DFT results

compound  symmetry  functional  bulk modulus [GPa]
SrCaCu  C2/m, monoclinic  DFT-r2SCAN  22